Simulation summary

According to DFT-HSE06, interstitial H in zinc-blende InSb (space group F-43m) has a nearest-neighbour distance d<sub>NN</sub> of H (neighbour: Sb), charge +1 of 1.75 Å.
At the DFT-HSE06 level, H incorporated on the Te sublattice (H<sub>Te</sub>) in rhombohedral Sb<sub>2</sub>Te<sub>3</sub> (Wyckoff position 6c, coordinated by 3 Sb at an average distance of 3.00 Å) (remark: this charge state isn't settled) shows a nearest-neighbour distance d<sub>NN</sub> of H (neighbour: Sb), charge +1 of 1.74 Å, a H dopant offset from the lattice site at q = +1 of 1.24 Å, a nearest-neighbour distance d<sub>NN</sub> of H (neighbour: Sb), charge -1 of 1.73 Å and a H dopant offset from the lattice site at q = -1 of 1.43 Å.